First-principles data

copper(II) metaphosphate (C2/c, No. 15)
functional: r2SCAN shifted to the HSE06 gap
lowest photon energy with direct absorption coefficient α_dir ≥ 1 μm⁻¹: 4.62 eV
calculated onset energy in excess of the band gap Eg: 0.01 eV
lowest photon energy with direct absorption coefficient α_dir ≥ 10 μm⁻¹: 5.22 eV
coefficient of direct absorption for 589 nm light: 0.00 per μm
limiting efficiency of a 0.5-micrometre-thick solar cell based on the direct absorption spectrum: 0.0 %